DFT results

HSE06+D3 run on C3H5N9 (space group P-1), +1.5% biaxial strain in the (001) plane finished: longest N–X distance (X = first-shell neighbor) = 1.439 Å, lattice strain perpendicular to the (001) planes = -1.303 %
r2SCAN+D3(BJ) run on CH3N3O2Se (space group P-1, #2) finished: longest N–X distance (X = first-shell neighbor) = 1.231 Å
r2SCAN+D3(BJ) run on C6H22Br4N2Sn (space group P-1, #2), at a pressure of 2 GPa finished: longest N–X distance (X = first-shell neighbor) = 1.034 Å, volumetric strain = -10.57 %
r2SCAN+D3(BJ) run on C6H7N3O3 (space group P2_1/c, #14), +1.6% biaxial strain parallel to (001) finished: longest N–X distance (X = first-shell neighbor) = 1.037 Å, lattice strain perpendicular to the (001) planes = -1.236 %
rVV10 run on C40H60N2O6 (space group P-1, #2), at a pressure of 1 GPa finished: longest N–X distance (X = first-shell neighbor) = 1.473 Å
r2SCAN run on BaSrNH (space group Cm, #8), +2% biaxial strain parallel to (010) finished: longest N–X distance (X = first-shell neighbor) = 2.833 Å, lattice strain perpendicular to the (010) planes = -0.931 %
r2SCAN+D3(BJ) run on C10H12Cl2AgN4O2 (space group P-1, #2), at a pressure of 3 GPa finished: longest N–X distance (X = first-shell neighbor) = 1.334 Å, volumetric strain = -12.26 %
rVV10 run on C5H6N2O5 (space group P-1, #2), at a pressure of 2 GPa finished: longest N–X distance (X = first-shell neighbor) = 1.046 Å, volumetric strain = -9.151 %